Simulation summary

We ran hybrid DFT (HSE06) on the Ca-F pair (CaZr–FO) in monoclinic zirconia (space group P21/c, No. 14) (charge 0, spin 1/2, on the O site with 3 Zr at a mean 2.09 Å, about C1 symmetry, nucleus: Zr with 7 O at 1.99 to 2.35 Å, 2.14 Å from the atom with the most spin) (remark: this charge is never the stable one; the isotropic part is numerically unsure by about 3 MHz; the isotropic part lacks core polarization) and found that its isotropic hyperfine parameter a for zirconium-91 is 14.1 MHz.
We ran PBE0-D3(BJ)//ωB97X-D3(BJ) on the gas-phase IrH2F4 + AlH3 ligand-exchange product complex before dissociation into IrH3F3 and AlH2F (doublet) (remark: not checked against measurements; a species has a lower, rearranged form; strong spin-orbit coupling is left out) and found that its H − H(separated reactants) at 298 K is -502.0 kJ/mol.